Calculated properties

* trigonal ordered Cd0.75Hg0.25Te [P3m1, trigonal], neutral Cd vacancy defect (Vac_Cd) (site 2 of 3), 32-atom host supercell, chemical potentials taken from the elemental phases: r2SCAN+D3(BJ) E_f 2.7 eV
* Nb3V8Al [P3m1]: BEEF-vdW density of states N(E) averaged over approximately EF ± 0.4 eV 1.166 states/eV per atom
* rhombohedral SrZrPI [R3m, rhombohedral], (11-20)-oriented surface, film thickness 8.1 Å: rMS-RPBEl (remark: doubtful: the gap is so narrow that the bands may be crossed or inverted) theoretical band gap Eg 0.1 eV
* orthorhombic HoSI [Pmmn, orthorhombic], 2D slab, 1L nanosheet: r2SCAN+D3(BJ) E_vac − E_VBM 6.6 eV
* Ti6C5, slab model of the (110) surface, around 9 angstroms thick, outermost titanium swapped out for niobium: DFT-PBEsol vacuum work function 3.0 eV
* Ta2MoAlN2 [P21/m], Zr substituting for Ta (site 1 of 2), 1 in 8: rev-vdW-DF2 density of states N(E) averaged over approximately EF ± 0.4 eV 0.352 states/eV per atom
* Al3Ga5N4P4 [P1]: DFT (r2SCAN) mh* (harmonic average over directions) 0.455 m_0, ΔE_mix vs. Cm Ga2NP and Cm Al2NP 18.80 meV per atom
* MgAl2O4 spinel [Fd-3m], Se substituting for O, 1 in 32: DD-RSH-CAM theoretical largest energy gap near the Fermi level 7.102 eV, theoretical ε(lowest unoccupied) − ε(highest occupied) 7.102 eV
* monoclinic Mg6Sn5Bi [C2/m, monoclinic], Ge atom occupying a Sn lattice site (Ge_Sn) (site 3 of 3), 1 out of 10: DFT (r2SCAN) lattice parameter a 9.589 angstrom, cell parameter along the b axis 14.62 angstrom, c lattice constant 4.611 angstrom, average bond length at the dopant site (12 nearest neighbors) 3.185 angstrom, volumetric strain based on volume per atom -1.532 %
* hexagonal ZrPdSi [P-62m, hexagonal], (10-10)-oriented surface, film thickness 5.7 Å: r2SCAN+SOC (remark: doubtful: it includes the strain energy of another functional's geometry) surface energy σ 2.4 J m⁻²
* CaCd2 [P63/mmc], (10-10) surface, 5.1 Å film: r2SCAN+SOC vacuum work function 3.0 eV
* tetragonal Mg3NbIr4 [P4/mmm, tetragonal], Pb atom occupying a Mg lattice site (Pb_Mg) (site 3 of 3), 1 out of 12: MS1 density of states N(E) averaged over approximately EF ± 0.4 eV 0.188 states/eV per atom
* cubic double perovskite Sr2CrNbO6: PBEsol+SOC (remark: not the ground state) highest spin moment of any atom 2.625 μB, maximum on-site orbital magnetic moment (absolute value) 0.036 μB
* cubic Nb4GaS8 [F-43m, cubic], neutral Nb vacancy defect (Vac_Nb), supercell of 26 atoms: DFT-PBEsol density of states N(E) averaged over approximately EF ± 0.4 eV 0.473 states/eV per atom
* hexagonal Zr5Pb3 [P6_3/mcm, hexagonal], Hf atom occupying a Zr lattice site (Hf_Zr) (8-fold site), 1 out of 20: SG4 (remark: doubtful: it includes the strain energy of another functional's geometry) substitution energy E_sub 0.3 eV
* orthorhombic LaRh2Zn5 [Immm, orthorhombic], In atom occupying a Zn lattice site (In_Zn) (9-fold site), 1 out of 20: PET-MAD-S 1.6 (machine-learned potential) substitution energy E_sub -0.1 eV
* cubic Cu3AsSe4 [P-43m, cubic], P atom occupying an As lattice site (P_As), 1 out of 8: PET-OMAD-S (machine-learned potential) substitution energy E_sub 0.0 eV
* tetragonal BaTeSe2 [P4mm, tetragonal], K atom occupying a Ba lattice site (K_Ba), 1 out of 8: DFT (r2SCAN) lattice parameter a 5.399 angstrom, c lattice constant 4.350 angstrom, average bond length at the dopant site (8 nearest neighbors) 3.515 angstrom, volumetric strain based on volume per atom -0.552 %
* triclinic SrCa3Rh [P-1, triclinic]: hybrid DFT (HSE06) theoretical band gap Eg 0.0 eV
* tetragonal TiS2 [I4_1/amd, tetragonal], Nb atom occupying a Ti lattice site (Nb_Ti), 1 out of 8: DFT (LDA) theoretical ε(lowest unoccupied) − ε(highest occupied) 0.000 eV
* cubic ScHfCuGa [F-43m, cubic]: MACE-MPA-0 (machine-learned potential) aggregate compressional wave velocity VP 4.281 km/s, transverse wave speed cT in a polycrystalline solid 2.292 km/s, Debye temperature from elastic wave velocities 292.3 K
* orthorhombic Ta6W5Mo [Immm, orthorhombic]: DFT-PBEsol compression modulus 261 GPa
* SrMnSb2 [P4/nmm], (101) surface, 8.1 Å film: DFT (r2SCAN) (remark: not the ground state; doubtful: it includes the strain energy of another functional's geometry) surface energy σ 0.7 J m⁻²
* tetragonal Nb5Ir4Pd [P4/mmm, tetragonal], (110)-oriented surface, film thickness 6.0 Å: DFT (r2SCAN) surface energy σ 2.6 J m⁻²
* orthorhombic ordered Ge0.75Si0.25 [Pmc2_1, orthorhombic], (010)-oriented surface, H-terminated 20.6 Å slab: DFT (r2SCAN) EA 3.6 eV
* Cu6Zn5Al [Cmmm], (010) surface, 12.6 Å film: DFT (r2SCAN) average nearest-neighbor distance 2.512 angstrom, vertical distance between the film's topmost and bottommost nuclei 10.48 angstrom, minimum interatomic distance 2.479 angstrom
* tetragonal TiTaSb [I4/mmm, tetragonal], neutral Ti vacancy defect (Vac_Ti), 30-atom host supercell, chemical potentials taken from the elemental phases: hybrid DFT (HSE06) (remark: doubtful: it includes the strain energy of another functional's geometry) E_f 1.4 eV
* rhombohedral Pt2NiCuAl2 [R3m, rhombohedral], neutral Al vacancy defect (Vac_Al) (site 1 of 2), supercell of 24 atoms: DFT (r2SCAN) mean radial shift ⟨Δr⟩ of the defect's first neighbours (negative if inward) -0.065 angstrom, maximum host-atom displacement Δr_max 0.325 angstrom
* orthorhombic CdAs2 [Pna2_1, orthorhombic]: DFT-PBEsol theoretical minimum vertical band gap 0.890 eV
* Cu2Zn3 [Fdd2], neutral C interstitial, 30-atom cell, Zn-rich: DFT-PBEsol E_f 3.3 eV
* Ti2NiAl3 [P63/mmc]: EAM (force field) (remark: doubtful: it relaxed to a cell whose proportions differ from the given one's by over 8%) stiffness matrix element C44 22.62 GPa, Poisson's ratio (Hill) 0.374, aggregate compressional wave velocity VP 5.459 km/s, transverse wave speed cT in a polycrystalline solid 2.452 km/s, Debye temperature from elastic wave velocities 327.0 K
* cubic InCoSb [F-43m, cubic], neutral In vacancy defect (Vac_In), supercell of 24 atoms: hybrid DFT (HSE06) density of states N(E) averaged over approximately EF ± 0.4 eV 0.549 states/eV per atom